Calculated properties

compound & symmetry & case & method & remark & site spin magnetisation (Voronoi-cell integration) [electrons] \\
\hline
Si & - & aluminum substitutional next to a platinum substitutional (Al$_{Si}$–Pt$_{Si}$), charge 0, spin 1/2, about C1 symmetry, nucleus: Si with 1 Pt at 2.34 Å and 3 Si at 2.34 to 2.39 Å, 4.02 Å from the atom with the most spin & PBEsol on HSE06 geometries & - & 0.069 \\
monoclinic HfO2 & P21/c & Cu on Hf's site, charge -2, spin 1/2, about C1 symmetry, nucleus: Hf with 7 O at 1.99 to 2.27 Å, 3.73 Å from the atom with the most spin & r2SCAN on HSE06 geometries & - & 0.005 \\
4H-SiC & P6$_{3}$mc & gallium-on-silicon substitution (Ga$_{Si}$), 4H polytype, charge 0, spin 1/2, on the hexagonal site of Si, about C1 symmetry, nucleus: Si with 4 C at 1.87 to 1.91 Å, 1.87 Å from the atom with the most spin & PBEsol on HSE06 geometries & - & 0.008 \\
alpha-quartz SiO2 & P3221 & P on Si's site next to interstitial H, charge -1, spin 1/2, about C1 symmetry, nucleus: Si with 4 O at 1.59 to 1.63 Å, 2.96 Å from the atom with the most spin & DD-PBE0 on HSE06 geometries & this charge is never the stable one & 0.001 \\